Calculations on AlGaIn3As5 (Cm, no. 8) (with the lattice vectors of In3GaAlP5) with DFT-PBEsol yield a softest optical mode frequency at q = 0 (negative if unstable) of 31.26 cm⁻¹.
With DFT-PBEsol, we obtain for AlZnNi (Imma, no. 74) a softest optical mode frequency at q = 0 (negative if unstable) of 21.62 cm⁻¹.
With DFT (r2SCAN), we obtain for Cs5K3S2Se2 (Cm) (-1.2% uniaxial strain along [100]) a softest optical mode frequency at q = 0 (negative if unstable) of 32.42 cm⁻¹, an average high-frequency dielectric constant of 3.215 and a directionally averaged long-wavelength refractive index of 1.793.
With DFT-PBEsol, we obtain for PbTi2O5 (Pmmn) (at 6 GPa) a softest optical mode frequency at q = 0 (negative if unstable) of 31.77 cm⁻¹, an average high-frequency dielectric constant of 6.730 and a directionally averaged long-wavelength refractive index of 2.594.
Calculations on VAu3Se4 (P-43m, no. 215) (biaxially strained by +0.75% in the (110) plane) with PET-MAD-S 1.6 (machine-learned potential) yield a softest optical mode frequency at q = 0 (negative if unstable) of 19.09 cm⁻¹.
With PET-OMat-S (machine-learned potential), we obtain for D019 Fe3Sn (P63/mmc) (+1% uniaxial strain along [1-100]) a softest optical mode frequency at q = 0 (negative if unstable) of 106.7 cm⁻¹.
Calculations on Ag2SrSiS3Se (P1, no. 1) (with the lattice vectors of BaAg2SiS3Se) with DFT (r2SCAN) yield a softest optical mode frequency at q = 0 (negative if unstable) of 39.20 cm⁻¹.
With DFT (r2SCAN), we obtain for GaCu3 (Pm-3m, no. 221) a softest optical mode frequency at q = 0 (negative if unstable) of 156.5 cm⁻¹.
With DFT (r2SCAN), we obtain for zircon scandium orthovanadate (under 4 GPa) a softest optical mode frequency at q = 0 (negative if unstable) of 82.38 cm⁻¹.
Calculations on Zn2ScLa (P4/mmm, no. 123) with PET-OMat-S (machine-learned potential) yield a softest optical mode frequency at q = 0 (negative if unstable) of 85.32 cm⁻¹.
With DFT-PBEsol, we obtain for cubic pyrochlore cadmium niobate a softest optical mode frequency at q = 0 (negative if unstable) of -92.40 cm⁻¹, an average high-frequency dielectric constant of 6.621, a directionally averaged long-wavelength refractive index of 2.573 and a birefringence (ne − no) of 0.000.
Calculations on RuTaK2O6 (Fm-3m, no. 225) with MACE-MPA-0 (machine-learned potential) yield a softest optical mode frequency at q = 0 (negative if unstable) of 140.4 cm⁻¹.
Calculations on Ag3P (Pmmn) with hybrid DFT (HSE06) yield a softest optical mode frequency at q = 0 (negative if unstable) of -69.29 cm⁻¹.
With PET-OMat-S (machine-learned potential), we obtain for Eu2Cu2In (Immm) a softest optical mode frequency at q = 0 (negative if unstable) of 77.47 cm⁻¹.
With SevenNet-l3i5 (machine-learned potential), we obtain for ScAlGe2O7 (C2, no. 5) a softest optical mode frequency at q = 0 (negative if unstable) of 59.22 cm⁻¹.
Calculations on CuAl2-type In2Ag (biaxially strained by -3% in the (001) plane) with DFT-PBEsol yield a softest optical mode frequency at q = 0 (negative if unstable) of 51.82 cm⁻¹.
Calculations on InNiRhHg (F-43m, no. 216) with MACE-MPA-0 (machine-learned potential) yield a softest optical mode frequency at q = 0 (negative if unstable) of 114.9 cm⁻¹.
Calculations on Zn4Mo (Im-3m, no. 229) with WC yield a softest optical mode frequency at q = 0 (negative if unstable) of -92.69 cm⁻¹.
Calculations on AuCuRuV (Pmmm, no. 47) with PET-OMat-S (machine-learned potential) yield a softest optical mode frequency at q = 0 (negative if unstable) of 51.22 cm⁻¹.
With PET-OMat-S (machine-learned potential), we obtain for Al3NAs2 (P3m1, no. 156) a softest optical mode frequency at q = 0 (negative if unstable) of 61.23 cm⁻¹.
Calculations on Cu2LuLaO2Te2 (P4mm, no. 99) with hybrid DFT (HSE06) yield a softest optical mode frequency at q = 0 (negative if unstable) of 46.18 cm⁻¹.
Calculations on MgCd3Se3Te (P3m1) with MACE-MPA-0 (machine-learned potential) yield a softest optical mode frequency at q = 0 (negative if unstable) of 27.88 cm⁻¹.
Calculations on AlGaIn3P5 (Cm, no. 8) (under 2 GPa) with DFT-PBEsol yield a softest optical mode frequency at q = 0 (negative if unstable) of 58.89 cm⁻¹.
With WC, we obtain for tetragonal silver gallium disulfide (+1.5% uniaxial strain parallel to [001]) a softest optical mode frequency at q = 0 (negative if unstable) of 32.47 cm⁻¹.
Calculations on GeN2 (Pa-3, no. 205) (with the lattice vectors of SiN2) with DFT (r2SCAN) yield a softest optical mode frequency at q = 0 (negative if unstable) of 253.8 cm⁻¹.
Calculations on Bi2Sr3Se6 (R-3m, no. 166) with rVV10 yield a softest optical mode frequency at q = 0 (negative if unstable) of 24.02 cm⁻¹.
With hybrid DFT (HSE06), we obtain for Zn3Hg2Cd3S8 (P3m1, no. 156) (biaxially strained by -3% in the (0001) plane) a softest optical mode frequency at q = 0 (negative if unstable) of 18.28 cm⁻¹.
With PET-OMat-S (machine-learned potential), we obtain for NiIrW2 (Pmm2, no. 25) (uniaxial [100] strain of +3%, laterally clamped) a softest optical mode frequency at q = 0 (negative if unstable) of 71.91 cm⁻¹.
With r2SCAN+rVV10, we obtain for PbClI (Pnma, no. 62) a softest optical mode frequency at q = 0 (negative if unstable) of 12.55 cm⁻¹.
Calculations on H4NBr phase III (+0.75% uniaxial strain parallel to [100]) with rVV10 yield a softest optical mode frequency at q = 0 (negative if unstable) of 73.85 cm⁻¹.
Calculations on K2MgH3F (Immm) (at 1.5 GPa) with DFT-PBEsol yield a softest optical mode frequency at q = 0 (negative if unstable) of 115.5 cm⁻¹, an average high-frequency dielectric constant of 2.891 and a directionally averaged long-wavelength refractive index of 1.700.
Calculations on Si5C2Ge3 (R3m) (at 4 GPa) with MACE-MPA-0 (machine-learned potential) (remark: doubtful: it relaxed to a cell whose proportions differ from the given one's by over 8%) yield a softest optical mode frequency at q = 0 (negative if unstable) of 42.26 cm⁻¹.